Computed values

bismuth antimonide (No. 225); PBE (remark: doubtful); electronic DOS in a window of about ±0.2 eV centered on the Fermi energy 0.168 states/eV per atom; average Fermi velocity 6.648 10⁵ m/s
alpha-MoO3 (Pnma), +5.4% shear strain between [010] and [100]; rev-vdW-DF2; mean nearest-neighbour (NN) spacing 1.765 Å; shortest Mo–neighbor distance in the first coordination shell 1.684 Å; first-shell Mo bond distance (max.) 1.967 Å
Pb2OF5 (No. 12); SevenNet-0 (machine-learned potential) (remark: without LO-TO splitting); ω_max(Γ) 597 1/cm
Ge2Bi3SbTe8, nanosheet, +1.5% biaxial strain in its plane; PBE; IP 5.13 eV
BiCuSeO (No. 129), at 2.5 GPa; HSE06; calculated band-gap energy 1.17 eV [expt.: BiCuSeO (ZrSiCuAs type, P4/nmm) at ambient pressure: band gap 0.82 eV]
HfTiSe4 (No. 14), at 6 GPa; PBEsol; electronic DOS in a window of about ±0.4 eV centered on the Fermi energy 0.262 states/eV per atom; enthalpy with the R-3m phase taken as zero -97.48 meV/atom
tin carbide (No. 156); r2SCAN+rVV10; electronic DOS in a window of about ±0.2 eV centered on the Fermi energy 0.224 states/eV per atom
ScTaS2 (No. 164), +3% biaxial strain in the (11-20) plane; PBE; total energy per atom referenced to zero strain 21.14 meV/atom; avg. in-plane stress (+ = tension) 7.220 GPa
TlGaSTe (No. 6); PET-OMat-S (machine-learned potential) (remark: doubtful: it relaxed to a cell whose proportions differ from the given one's by over 8%); bulk modulus 14 GPa
InGaSb2 (No. 216); PBE (remark: doubtful: it includes the strain energy of another functional's geometry); relative energy vs. P-4m2 ordering 5.457 meV/atom
MgAl2CGe (P3m1), at 1.5 GPa; PBE; electronic DOS in a window of about ±0.2 eV centered on the Fermi energy 0.195 states/eV per atom
PbZrN2 (No. 129); r²SCAN; reciprocal of the direction-averaged inverse hole effective mass 0.288 m_0
Ir2AgCuAl12 (No. 156), at 5 GPa; PBEsol; V/N 15.4 Å³/atom
GaSnTe2 (No. 123); PBEsol; bulk modulus 49 GPa
ScBN2 (No. 156); PBE; V/N 10.3 Å³/atom
SnPb3Se4 (Pm-3m); GFN1-xTB (tight binding); lowest zone-centre optic mode frequency (negative when imaginary) 36.65 1/cm